Computed values

We ran rigid-ion Morse (force field) on tetragonal SrSnO3 (+1.5% biaxial strain in the (001) plane) and found that its energy relative to the unstrained cell is 4.926 meV/atom and its mean in-plane stress, positive in tension is 3.848 GPa.
When Pd4AuIn [C2/m] (-1.6% biaxial strain in the (001) plane) is calculated with PET-OMAD-S (machine-learned potential), the energy relative to the unstrained cell is 5.280 meV/atom and the mean in-plane stress, positive in tension is -3.355 GPa.
We ran PBEsol on Ag2SiTe3 [No. 44] (-0.75% uniaxial strain along [100]) and found that its energy relative to the unstrained cell is 0.210 meV/atom and its uniaxial stress, positive in tension is -0.297 GPa.
We ran HSE06 on Sr2Ag2PSb [P-6m2] (+3% biaxial strain in the (10-10) plane) and found that its energy relative to the unstrained cell is 12.73 meV/atom and its mean in-plane stress, positive in tension is 2.452 GPa.